MS2 predicts that In2NiSn [Fm-3m] has a density of electronic states g(E) within roughly 0.2 eV on either side of the Fermi level of 0.514 states/eV per atom and an avg. Fermi velocity vF of 5.636 10⁵ m/s.
r2SCAN meta-GGA gives trigonal FePtNi [P3m1, trigonal] (biaxially strained by -1.5% in the (0001) plane) a density of electronic states g(E) within roughly 0.2 eV on either side of the Fermi level of 0.748 states/eV per atom, an avg. Fermi velocity vF of 4.513 10⁵ m/s, a spin polarisation of the electronic states near the Fermi level of -58.80 % and a largest atomic spin magnetic moment of 3.072 μB.
DFT (PBE) gives hcp Ag [P6_3/mmc, hexagonal] a density of electronic states g(E) within roughly 0.2 eV on either side of the Fermi level of 0.295 states/eV per atom and an avg. Fermi velocity vF of 13.01 10⁵ m/s.
rev-vdW-DF2 gives Zr [Fm-3m] a density of electronic states g(E) within roughly 0.2 eV on either side of the Fermi level of 1.525 states/eV per atom and an avg. Fermi velocity vF of 4.802 10⁵ m/s.
r2SCAN+rVV10 predicts that hexagonal ZrMoSe4 [P-6m2, hexagonal] (with the lattice vectors of ZrMoS4) has a density of electronic states g(E) within roughly 0.2 eV on either side of the Fermi level of 0.179 states/eV per atom.
RPBE gives monoclinic Pt3NiSi4 [Pm, monoclinic] (biaxially strained by +2% in the (001) plane) a density of electronic states g(E) within roughly 0.2 eV on either side of the Fermi level of 0.262 states/eV per atom.
DFT (PBE) predicts that trigonal TaNbN2 [P-3m1, trigonal] (+2.25% shear deformation between [1-100] and [0001]) has a density of electronic states g(E) within roughly 0.2 eV on either side of the Fermi level of 0.204 states/eV per atom.
optB88-vdW gives monoclinic PtPdGeSi [P2_1/m, monoclinic] (biaxially strained by +1% in the (100) plane, cell otherwise fixed) a density of electronic states g(E) within roughly 0.2 eV on either side of the Fermi level of 0.307 states/eV per atom, an energy relative to the unstrained structure of 2.867 meV per atom and a mean in-plane normal stress in the tension-positive convention of 2.564 GPa.
PBEsol+U gives rhombohedral LaBiTi2O6 [R32, rhombohedral] a density of electronic states g(E) within roughly 0.2 eV on either side of the Fermi level of 0.382 states/eV per atom.
r2SCAN+rVV10 predicts that tetragonal CdSnSe2 [P4mm, tetragonal] has a density of electronic states g(E) within roughly 0.2 eV on either side of the Fermi level of 0.128 states/eV per atom.
DFT (PBE) gives a sheet of HfSeTe a density of electronic states g(E) within roughly 0.2 eV on either side of the Fermi level of 0.154 states/eV per atom.
DFT (PBEsol) gives tetragonal KLaTa2O6 [P4/mmm, tetragonal] a density of electronic states g(E) within roughly 0.2 eV on either side of the Fermi level of 0.269 states/eV per atom.
DFT (PBE) predicts that monoclinic TaW3Ag [Cm, monoclinic] has a density of electronic states g(E) within roughly 0.2 eV on either side of the Fermi level of 0.648 states/eV per atom.
DFT-LDA predicts that monoclinic Hf2Ti3B2C3 [Cm, monoclinic] (biaxially strained by +0.5% in the (010) plane) has a density of electronic states g(E) within roughly 0.2 eV on either side of the Fermi level of 0.310 states/eV per atom.
r2SCAN meta-GGA gives tetragonal TiVO4 [I-4m2, tetragonal] a density of electronic states g(E) within roughly 0.2 eV on either side of the Fermi level of 0.546 states/eV per atom, a spin polarisation of the electronic states near the Fermi level of 99.99 % and a largest atomic spin magnetic moment of 1.058 μB.
LAK predicts that trigonal ZrTaNb2N4 [P3m1, trigonal] has a density of electronic states g(E) within roughly 0.2 eV on either side of the Fermi level of 0.228 states/eV per atom.